DFT results

| Crystal | Symmetry | Case | Functional | Remark | Result |
|---|---|---|---|---|---|
| BN | F-43m | interstitial Ni | r2SCAN with HSE06 band edges | a lower state may be missing | highest stable charge 2 e |
| FeSi-type RuSi | - | substitutional Br impurity at the Si site | DD-RSH-CAM | a further charge may be stable; this method missed its lab check | highest stable charge 1 e; lowest stable charge 0.00 e |
| wurtzite ZnO | P6₃mc | substitutional Si impurity at the Zn site | DD-RSH-CAM | a further charge may be stable | highest stable charge 2 e; lowest stable charge 0.00 e |
| zinc-blende AlP | F-43m | interstitial N | DD-RSH-CAM | a lower state may be missing; this method missed its lab check | highest stable charge 2 e; lowest stable charge -1 e |
| 2H-WSe₂ | - | substitutional Bi impurity at the W site | DFT-HSE06 | a lower state may be missing; this method missed its lab check | highest stable charge 0.00 e |
| YAG (Y₃Al₅O₁₂) | - | substitutional Mg impurity at the Y site | DFT-HSE06 | a charge may not be stable; a further charge may be stable; not checked against measurements | highest stable charge 3 e |
| 4H-SiC | - | substitutional Gd impurity at the C site, Wyckoff 2a site, 4-fold coordinated by Si, mean neighbour distance 1.89 Å | r2SCAN with HSE06 band edges | a further charge may be stable; a charge may not be stable; this method missed its lab check | highest stable charge 5 e |
| alpha-quartz SiO2 | P3221 | interstitial Au | r2SCAN with HSE06 band edges | a lower state may be missing; the carriers may be the host's own; a charge may not be stable; a further charge may be stable | highest stable charge 2 e |
| zinc-blende InP | - | substitutional vanadium impurity at the In site | DD-RSH-CAM | a charge may not be stable; this method missed its lab check | highest stable charge 0.00 e; lowest stable charge -1 e |
| alpha-GaN | - | substitutional Pt impurity at the Ga site | DFT-HSE06 | - | highest stable charge 2 e |
| ZrO2 | P42/nmc | Mo on Zr's site | DFT-HSE06 | - | highest stable charge 2 e; lowest stable charge -2 e |
| cubic In₂O₃ | - | substitutional P impurity at the O site | DD-RSH-CAM | a further charge may be stable; this method missed its lab check | highest stable charge 5 e; lowest stable charge 0.00 e |